Calculated properties

harmonic transition-state theory on optB88-vdW//rev-vdW-DF2 predicts that the Si-transfer step from adsorbed SiSiSi to the Ru(0001) surface, SiSiSi* → Si2* + Si* (remark: the same calculation in rev-vdW-DF2 missed its lab check on barriers; an adsorbate's atoms are at most weakly bonded to each other) has a log10 of the forward rate coefficient in s⁻¹ at 200 °C of 10.6, a log10 of the forward rate coefficient in s⁻¹ at 300 °C of 10.9, a log10 of the forward rate coefficient in s⁻¹ at 400 °C of 11.1 and a log10 of the backward rate constant in site⁻¹ s⁻¹ at 300 °C and unit coverages of 10.5.
harmonic transition-state theory on optB88-vdW//rev-vdW-DF2 predicts that the H-transfer step from adsorbed MoO(OH) to the Mo(110) surface, MoO(OH)* → MoO2* + H* (remark: the same calculation in rev-vdW-DF2 missed its lab check on barriers) has a log10 of the forward rate coefficient in s⁻¹ at 200 °C of 7.4, a log10 of the forward rate coefficient in s⁻¹ at 300 °C of 8.4, a log10 of the forward rate coefficient in s⁻¹ at 400 °C of 9.1 and a log10 of the backward rate constant in site⁻¹ s⁻¹ at 300 °C and unit coverages of -0.4.